Calculated properties

When tetragonal RbH2PO4 is calculated with LAK, the formation energy is -1.95 eV per atom. Measurements on it find a formation enthalpy of -1569.7 kJ/mol (298 K).
We ran rev-vdW-DF2 on eitelite Na2Mg(CO3)2 and found that its formation energy is -2.00 eV per atom.
When δ-NbN is calculated with r²SCAN+rVV10, the formation energy is -1.19 eV per atom. In the lab, NbN (ε, hexagonal, P63/mmc) shows a formation enthalpy of -234 kJ/mol, or -1.21 eV/atom.
When cubic Laves phase HoPt2 is calculated with HSE06+D3, the formation energy is -1.25 eV per atom.
We ran LAK on Ag2WO4 in Pnn2 and found that its formation energy is -1.58 eV per atom. In the lab, Ag2WO4 (phase not stated) shows a formation enthalpy of -965.71 kJ/mol, or -1.4298 eV/atom.
We ran r²SCANh on rocksalt LiI and found that its formation energy is -1.40 eV per atom. In the lab, it shows a formation enthalpy of -270.3 kJ/mol (cubic, 298 K).
When B4C in Cm is calculated with revTPSS, the formation energy is -0.11 eV per atom. Measurements on B4C (R-3m) find a formation enthalpy of -71.55 kJ/mol (298 K).
When T′-Nd2CuO4 in I4/mmm is calculated with BEEF-vdW, the formation energy is -2.59 eV per atom.
When Hf3Si2 in P4/mbm is calculated with AM05, the formation energy is -0.89 eV per atom.
When cubic vacancy-ordered double perovskite Rb2TeI6 is calculated with MS2, the formation energy is -0.80 eV per atom.
We ran r²SCANh on Cd4P2I3 in Pbca and found that its formation energy is -0.49 eV per atom.
We ran BEEF-vdW, with its ensemble's spread on MnPt in P4/mmm and found that its formation energy is -0.56 eV per atom.
We ran PBE0 on LaFe4Sb12 in Im-3 and found that its formation energy is -0.09 eV per atom.
We ran DFT-PBE on Ni31Si12 in P321 and found that its formation energy is -0.49 eV per atom. In experiments on it, the formation enthalpy is -0.4459 eV/atom.
When Cs2CrO4 in Pnma is calculated with rVV10, the formation energy is -2.23 eV per atom. Experimentally, it has a formation enthalpy of -341.57 kcal/mol (298 K).
We ran HSE06+D3 on perovskite KNiF3 in Pm-3m and found that its formation energy is -2.73 eV per atom.